DFT results

Within harmonic transition-state theory on r2SCAN+rVV10//rev-vdW-DF2, the reaction MoCl5* → MoCl4* + Cl* on Mo(321) precovered with 7.2 CH3 per nm² (1.11 nm² cell) (remark: the same calculation in rev-vdW-DF2 missed its lab check on clean surfaces' barriers; the layer rearranges into a higher form than its reference, and a lower one may exist; the search may have missed a lower arrangement of the layer; may be too fast, as any rise to the separated fragments isn't counted) is found to have a log10 of the forward rate constant in s⁻¹ (200 °C) of 8.5, a log10 of the forward rate constant in s⁻¹ (300 °C) of 9.2, a log10 of the forward rate constant in s⁻¹ (400 °C) of 9.7 and a log10 of the reaction probability per collision from the gas (300 °C, if the layer doesn't block it) of 0.0.
Within harmonic transition-state theory on RPBE//rev-vdW-DF2, the surface reaction Ru(cyclo[CCHCHCHCH])(C2H5)(CO)2_ads → Ru(C2H5)(CO)2_ads + cyclo[CCHCHCHCH]_ads on Ru(10-15) (remark: an adsorbate's ring lies on the surface, and has nearly left its metal) is found to have a log10 of the forward rate constant in s⁻¹ (200 °C) of 12.8, a log10 of the forward rate constant in s⁻¹ (300 °C) of 12.9 and a log10 of the forward rate constant in s⁻¹ (400 °C) of 13.1.
the decomposition of surface-bound IrF4 to surface-bound IrF3 and fluorine adatom on Ir(100) was studied in harmonic transition-state theory on rev-vdW-DF2 (remark: this method missed its lab check on barriers), where its log10 of the forward rate constant in s⁻¹ (200 °C) equals 10.3, its log10 of the forward rate constant in s⁻¹ (300 °C) equals 10.8, its log10 of the forward rate constant in s⁻¹ (400 °C) equals 11.2 and its log10 of the backward rate constant in s⁻¹ (300 °C, per site at unit coverages) equals 4.0.
the reaction Al(dmap)* → Al* + dmap* on Al/Cu-terminated θ-CuAl2(101) (dmap: 1-dimethylamino-2-propoxide) was studied in harmonic transition-state theory on r2SCAN+rVV10//rev-vdW-DF2 (remark: the same calculation in rev-vdW-DF2 missed its lab check on barriers; the saddle has no imaginary mode on a rigid slab), where its log10 of the forward rate constant in s⁻¹ (200 °C) equals 0.7, its log10 of the forward rate constant in s⁻¹ (300 °C) equals 2.9, its log10 of the forward rate constant in s⁻¹ (400 °C) equals 4.4 and its log10 of the backward rate constant in s⁻¹ (300 °C, per site at unit coverages) equals 7.0.